DFT results

We ran DD-r2SCAN on a Pt-on-Si substitution in beta-silicon nitride (net spin 1 μB at charge -3 and 0 μB at charge -4) (remark: an unsure charge correction; such values missed their lab check) and found that its emission FWHM at 0 K for electron capture in charge state -3 is 0.48 eV and its PL FWHM (0 K, hole capture, initial charge -4) is 0.48 eV.

When an Ag-on-Ga substitution in β-gallium oxide (on the Ga site with 6 O neighbours at a mean 2.00 Å, net spin 2 μB at charge 0 and 1 μB at charge -1) is calculated with HISS (remark: the host also self-traps holes; such values missed their lab check), the PL FWHM (0 K, hole capture, initial charge -1) is 0.52 eV.

We ran r2SCAN on a vacancy of Si next to a vacancy of Si in diamond cubic Si in Fd-3m (net spin 1 μB at charge +1 and 0 μB at charge 0) (remark: may be a broken-symmetry spin state; such values missed their lab check) and found that its emission FWHM at 0 K for electron capture in charge state +1 is 0.07 eV.

We ran HISS on an Al-on-Hf substitution paired with an interstitial H atom in monoclinic hafnium oxide (net spin 1 μB at charge +1 and 0 μB at charge 0) (remark: the same atoms are lower as another defect; such values missed their lab check) and found that its emission FWHM at 0 K for electron capture in charge state +1 is 0.57 eV.

When a Ru-on-Ga substitution in α-gallium nitride (net spin 0 μB at charge +1 and 1 μB at charge 0) is calculated with HISS (remark: such values missed their lab check), the emission FWHM at 0 K for electron capture in charge state +1 is 0.48 eV and the PL FWHM (0 K, hole capture, initial charge 0) is 0.47 eV.

We ran HSE06 on substitutional Hg in diamond-cubic germanium (net spin 2 μB at charge 0 and 1 μB at charge -1) (remark: the spin is unsure; less sure for a partly filled level; depends on the cell's size; such values missed their lab check) and found that its emission FWHM at 0 K for electron capture in charge state 0 is 0.06 eV and its PL FWHM (0 K, hole capture, initial charge -1) is 0.05 eV.

When an Ir-on-Si substitution in α-quartz silica in P3_221, no. 154 (net spin 1 μB at charge +2 and 0 μB at charge +1) is calculated with HISS (remark: such values missed their lab check), the emission FWHM at 0 K for electron capture in charge state +2 is 0.55 eV.

We ran HISS on a Pt-on-Si substitution in 4H-silicon carbide (on the hexagonal site of Si, net spin 1 μB at charge +1 and 2 μB at charge 0) (remark: the spin is unsure; such values missed their lab check) and found that its emission FWHM at 0 K for electron capture in charge state +1 is 0.36 eV and its PL FWHM (0 K, hole capture, initial charge 0) is 0.35 eV.

When a P-on-Al substitution in corundum (alumina) (net spin 1 μB at charge -1 and 0 μB at charge -2) is calculated with HSE06 (remark: such values missed their lab check), the PL FWHM (0 K, hole capture, initial charge -2) is 0.64 eV.

When substitutional Sb in diamond (carbon) (net spin 0 μB at charge +1 and 1 μB at charge 0) is calculated with r2SCAN (remark: one charge would lose its carrier to a band; depends on the cell's size; such values missed their lab check), the PL FWHM (0 K, hole capture, initial charge 0) is 0.17 eV.

We ran HISS on an Y-on-Al substitution paired with a vacant Al site in 2H-aluminum nitride (net spin 2 μB at charge +1 and 3 μB at charge 0, in a metastable form at charge 0) (remark: the same atoms are lower as another defect; a lower electronic state was found; such values missed their lab check) and found that its emission FWHM at 0 K for electron capture in charge state +1 is 0.60 eV and its PL FWHM (0 K, hole capture, initial charge 0) is 0.63 eV.